Calculated properties

r²SCAN with HSE06 band edges predicts that interstitial Cl in Al8SbAs7 [F-43m] (an ordered alloy) (remark: a lower state may be missing) has a (+1/-1) defect level above the top of the valence band of 0.70 eV and a (+1/-1) defect level below the bottom of the conduction band of 0.95 eV.
r2SCAN gives Sn at the Hf position neighboring Zr at the Hf position (Sn_Hf–Zr_Hf) in m-HfO2 (charge -2) a net atomic charge from Bader analysis for one O atom 4.1 Å from the center of the defect of -1.36 e, a net atomic charge from Bader analysis for one O atom 4.2 Å from the center of the defect of -1.35 e, a net atomic charge from Bader analysis for one O atom 4.3 Å from the center of the defect of -1.32 e and a net atomic charge from Bader analysis for one O atom 5.9 Å from the center of the defect of -1.29 e.
one-shot HSE06 on r²SCAN+rVV10 orbitals and geometries predicts that a freestanding (100)-oriented cubic fluorite CeO2 (Fm-3m) film 6 cation layers thick (with 1 × (O replaced by NH) on each face per 29 Å² cell) (remark: not checked against measurements) has a specific surface energy (mean of both faces, relative to the crystal and free NH3 and H2O at 0 K) of 2.17 J/m2, an energy relative to the bulk cubic (fluorite, Fm-3m) phase and free NH3 and H2O at 0 K of 665.4 meV per cation and a ΔE per O → NH substitution vs. the bare slab (NH3 in, H2O out, negative if favorable) of 1.217 eV.
LAK on r²SCAN geometries predicts that a Zn atom (bonded to 4 O at 1.98 to 2.07 Å) in amorphous 3:2:1 indium-gallium-zinc oxide (defect-free, quenched sample 8) (remark: such values missed their lab check; a learned potential made the glass) has a ⁶⁷Zn quadrupole coupling constant (C_Q) of 19.9 MHz.
RPBE//r²SCAN+rVV10 gives the reaction Ga* + 3 HCl(g) + 2 THF(g) → Ga vacancy holding 3 H + GaCl3(THF)2(g) at a top Ga atom (originally bonded to 3 O) on bare (010) face of beta-phase Ga2O3 (1.37 nm² cell) (remark: not checked against measurements; the surface is metastable, as it has a lower form) an overall reaction energy per atom removed of -4.50 eV.
HSE06 ΔSCF predicts that an N atom (bonded to 3 Si at 1.73 to 1.77 Å; 2.8 Å from the defect's centre; 0.3 Å into the amorphous SiO2 from the interface) at a regular Si-Si bond with added S (charge 0; 0.9 Å into the Si from the interface) in a stack of (001) silicon with a nitrided SiO2 dielectric (remark: atoms' shifts narrowly missed their lab check; one small model of the interface) has a N 1s BE (vs. Si VBM, calibrated to one measured peak) of 397.03 eV.
RPBE//r²SCAN+rVV10 gives the reaction Cl* + H* → HCl(g) (recombinative desorption) at the two atoms of the upper terrace's last dimer (Ge-Cl and Ge-H) on otherwise H-covered Si(001)-2×1 with rebonded SB steps (4.73 nm² cell) (remark: r2SCAN+rVV10 missed its lab check on barriers; no saddle was found) an energy barrier of 1.58 eV.
optB88-vdW on rev-vdW-DF2 geometries gives an ordered monolayer of the phosphonic acid C7H9O3P (R-PO(OH)2 → RPO3H* + ½ H2, R = benzyl) on clean RuAl(110) (3.19 molecules per nm², 2 per cell) (remark: not checked against measurements; r2SCAN+rVV10's magnetism here may be an artefact; noisy by about 0.05 eV) a work function of the unfunctionalized surface of 4.92 eV.
HSE06 on r²SCAN geometries predicts that a Zn atom (bonded to 4 O; 3.06 Å from the defect) at an O vacancy (charge +2; the missing O was bonded to 4 Zn; nearest metals Zn at 2.1 Å, Zn at 2.4 Å, Zn at 2.5 Å, Zn at 3.1 Å and Zn at 3.2 Å) in amorphous InZnO_x (In/Zn = 1/5) (remark: such values missed their lab check; a learned potential made the glass; includes a lasting rearrangement of the glass) has a ⁶⁷Zn quadrupole coupling constant (C_Q) of 24.4 MHz.
PBEsol predicts that Al3Ta [I4/mmm] (D022 structure, in tension along [111], other stresses relaxed) (remark: the same calculation in r2SCAN missed its lab check; in r2SCAN an instability sets in before the peak) has a theoretical tensile strength, taken at the first true-stress peak of 21.8 GPa.
r2SCAN gives Mg-doped Σ5 (310)[001] symmetric tilt grain boundary in fcc Ir (substituting for Ir, 4.28 solute atoms per nm²) (remark: the solute changed the boundary's structure) a minimum Mg–Ir separation of 2.73 angstrom, a magnesium solute charge by Bader partitioning of 1.66 e and a Δδn (normal expansion, relative to clean GB) of 0.02 angstrom.
r²SCAN+rVV10 gives an Al atom (in C4H10Al; bonded to 2 C, and to 2 O of the surface) of reacted AlEt3 (split into C4H10Al (on Cu and O) and C2H5O (with O from the slab, with no bond to the surface)) on pristine Cu2O(111) (coverage 0.81 per nm²) (remark: another termination may be more stable; the surface is metastable, as it has a lower form; other products may be lower) a d_min(Al–C) of 2.00 angstrom, a maximum Al–C bond length of 2.01 angstrom, a closest Al–O contact distance to the surface of 1.80 angstrom, a d_max(Al–O) to the surface of 1.83 angstrom and a vertical distance above the highest heavy atom of the adsorbate-free surface of 1.4 angstrom.
r²SCAN+rVV10 gives a free-standing θ-Al2O3(010) slab (C2/m) with 10 cation layers (indexed on a 11.8 × 2.9 × 5.6 Å cell, with 3 HF taken up on each face per 64 Å² cell) (remark: not checked against measurements) a surface stress along the 5.61 Å cell edge (tensile positive) of -1.11 N/m, a tension-positive surface stress at right angles to the cell's 5.61 Å side of -0.17 N/m and a shear surface stress along the 5.61 Å cell edge (absolute value) of 0.40 N/m.
HSE06 on r²SCAN geometries gives a Ga atom (bonded to 4 O and 1 H; to 4 O without the defect; 1.74 Å from the defect) at interstitial H (charge -1; as H on metal; nearest metals Zn at 1.7 Å, Ga at 1.7 Å, Zn at 2.6 Å, Ga at 3.2 Å and In at 3.3 Å) in amorphous 1:1:2 indium-gallium-zinc oxide (remark: such values missed their lab check; a learned potential made the glass; usually not the lowest form at this charge; includes a lasting rearrangement of the glass) a ⁷¹Ga C_Q of 22.1 MHz.
optB88-vdW//rev-vdW-DF2 predicts that Pt(CH2CHCH2)2 adsorbed on Si-terminated PtSi(011) (axes b < a < c) with 15.8 Si per nm² adsorbed beforehand (1.58 nm² cell) (remark: the same calculation in rev-vdW-DF2 missed its lab check on clean surfaces; the surface itself rearranges; the search may have missed a lower arrangement of the layer; it binds differently on the clean surface) has a ΔΔE_ads vs. clean surface (positive = weaker binding) of 0.79 eV.
PBEsol predicts that substitutional S solute on the Ru site at the core of a basal-slip ⟨a⟩ edge dislocation in Ru [P6_3/mmc] (Burgers vector 1/3⟨11-20⟩, line along ⟨1-100⟩, glide plane (0001), one defect per 9.3 Å of line) has a dNN(S) in the bulk of 2.36 angstrom and a Löwdin partial charge of S in bulk material of -0.01 e.